{"formula": "Hg2Na", "sg": "P6/mmm, no. 191", "xc": "r2SCAN meta-GGA", "E_f [eV per atom]": -0.27, "expt.": "formation enthalpy = -0.26 eV/atom"}
{"formula": "AlBiBa2Te5", "sg": "Cmc2_1, no. 36", "xc": "r2SCAN with spin–orbit coupling", "VB spin splitting [meV]": 5, "VB spin-splitting coefficient α [eV Å]": 0.25, "spin-orbit-induced spin splitting in the conduction band [meV]": 3}
{"formula": "B2 MgSc", "xc": "r2SCAN meta-GGA", "free-carrier plasma energy without interband screening [eV]": 4.09, "lowest plasmon excitation energy [eV]": 11.95, "localised surface plasmon Q factor (−ε_1/ε_2) for 633 nm light": 0.18, "percentage of solar radiation absorbed by an opaque slab [%]": 42, "T_lum (film thickness 10 nm) [%]": 27, "mean imaginary part of the interband dielectric function from 800 to 2500 nm": 21}
{"formula": "NbPdPt", "sg": "Cmcm", "xc": "r2SCAN meta-GGA", "niobium 4d occupation number per atom": 4.2, "centroid of the occupied Nb 4d PDOS (E_F = 0) [eV]": -2.79, "palladium 4d occupation number per atom": 9.2, "centroid of the occupied Pd 4d PDOS (E_F = 0) [eV]": -3.35, "platinum 5d occupation number per atom": 8.8, "centroid of the occupied Pt 5d PDOS (E_F = 0) [eV]": -3.97}
{"formula": "RhGaNa2O4", "sg": "P2/m, no. 10", "xc": "r2SCAN meta-GGA", "mean atoms-in-molecules (AIM) charge on Na [e]": 0.87, "mean atoms-in-molecules (AIM) charge on Ga [e]": 1.92, "mean atoms-in-molecules (AIM) charge on Rh [e]": 1.28, "mean atoms-in-molecules (AIM) charge on O [e]": -1.23}
{"formula": "Sc2PdAl", "sg": "P4/mmm", "xc": "r2SCAN meta-GGA", "shear elastic modulus [GPa]": 44.8, "E-modulus [GPa]": 117, "Poisson ratio": 0.30, "mass per unit volume [g/cc]": 4.99, "bulk modulus [GPa]": 97.3, "universal anisotropic index": 1.0}
{"formula": "RbNa2MnBr6", "sg": "P1", "xc": "r2SCAN+U+rVV10", "E_f [eV per atom]": -1.42}
{"formula": "NaCa3RuO6", "sg": "R-3c", "xc": "r2SCAN meta-GGA", "conduction-band effective mass [mₑ]": 9.30}
{"formula": "CaYbCN2Br2", "sg": "Cm, no. 8", "xc": "r2SCAN meta-GGA", "electron effective mass along the a axis [mₑ]": 1.1, "electron effective mass along b [mₑ]": 1.2, "m_e* (⊥ ab) [mₑ]": 2.4}
{"formula": "VMgY2O6", "sg": "C2/m, no. 12", "xc": "r2SCAN+U", "shortest V–O distance [angstrom]": 1.89, "shortest Mg–O distance [angstrom]": 2.00, "shortest Y–O distance [angstrom]": 2.25}
{"formula": "NbRbB2O6", "sg": "Pmn2_1, no. 31", "xc": "r2SCAN meta-GGA", "conduction-band effective mass [mₑ]": 1.20}
{"formula": "OsV8", "sg": "I4/mmm, no. 139", "case": "189Os Mössbauer spectroscopy", "xc": "r2SCAN meta-GGA", "Os isomer shift relative to a ¹⁸⁹Ir source [mm/s]": -1.63}
{"formula": "Co5Hf", "sg": "P6/mmm, no. 191", "xc": "r2SCAN meta-GGA", "optical dielectric constant (real part, 633 nm)": -3.2, "optical dielectric constant (imaginary part, 633 nm)": 25}
{"formula": "Ca2Rh2ZnAl", "sg": "Ibam", "xc": "r2SCAN meta-GGA", "shear elastic modulus [GPa]": 25.9, "E-modulus [GPa]": 68.1, "Poisson ratio": 0.32, "mass per unit volume [g/cc]": 5.23, "bulk modulus [GPa]": 61.6, "universal anisotropic index": 0.63}
{"formula": "Au2Cu2Si", "sg": "Fmm2, no. 42", "xc": "r2SCAN meta-GGA", "atomic volume [Å³ per atom]": 15.4}
{"formula": "LaYRu2Si2", "sg": "P4mm", "xc": "r2SCAN meta-GGA", "optical dielectric constant (real part, 633 nm)": 5.7, "optical dielectric constant (imaginary part, 633 nm)": 16}
{"formula": "Al5Ni4La2", "sg": "Fmmm, no. 69", "xc": "r2SCAN meta-GGA", "remark": "metallic, and in good metals electrons carry most of the heat", "Pugh's ductility index (B/G)": 1.91, "longitudinal sound velocity v_L [km/s]": 5.52, "shear wave velocity [km/s]": 3.06, "Debye velocity [km/s]": 3.41, "Θ_D [K]": 391, "minimum lattice thermal conductivity [W/(m K)]": 0.96}
{"formula": "AlAg3Sr4", "sg": "Pmm2, no. 25", "xc": "r2SCAN meta-GGA", "electronic density of states at the Fermi level N(E_F) [per eV per atom]": 0.75}
{"formula": "SnOsPa", "sg": "P-62m, no. 189", "xc": "r2SCAN meta-GGA", "mean atoms-in-molecules (AIM) charge on Pa [e]": 1.55, "mean atoms-in-molecules (AIM) charge on Os [e]": -1.59, "mean atoms-in-molecules (AIM) charge on Sn [e]": 0.04}
{"formula": "Sr2Ca3P4", "sg": "P21/c", "xc": "r2SCAN meta-GGA", "electron effective mass along b [mₑ]": 0.64, "electron effective mass along c [mₑ]": 0.71, "electron effective mass perpendicular to the bc plane [mₑ]": 9.5}
{"formula": "Be13Zr", "sg": "Fm-3c, no. 226", "xc": "r2SCAN meta-GGA", "L* value": 75, "color coordinate a*": -2, "CIE 1976 b* coordinate": -1, "metric chroma C*_ab": 3}
{"formula": "Ba2SrWN4", "sg": "Pmn21", "xc": "r2SCAN with spin–orbit coupling", "VB spin splitting [meV]": 0.00, "VB spin-splitting coefficient α [eV Å]": 0.08, "spin-orbit-induced spin splitting in the conduction band [meV]": 0.00}
{"formula": "Al3ZnAg4La2", "sg": "P-4m2, no. 115", "xc": "r2SCAN meta-GGA", "volume-normalized absorption cross section of a small nanosphere in water (400–700 nm) [μm²/μm³]": 30, "volume-normalized absorption cross section of a small nanosphere in water (700–1350 nm) [μm²/μm³]": 5.9}
{"formula": "Ta3W2Fe", "sg": "P4/mmm", "xc": "r2SCAN meta-GGA", "mean atoms-in-molecules (AIM) charge on Ta [e]": 0.74, "mean atoms-in-molecules (AIM) charge on W [e]": -0.73, "mean atoms-in-molecules (AIM) charge on Fe [e]": -0.75}